First-principles data

amorphous Si0.6Be0.4O0.97N0.42 on 4H-SiC by r2SCAN with hybrid band edges (remark: a learned potential made the glass) -> VBO (barrier for holes) 1.332 eV
P-3m1 La2O3(0001)/P6_3/mmc Ru(0001) by r2SCAN+rVV10 (remark: this method missed its lab check) -> film k-value (static, out-of-plane) 25.3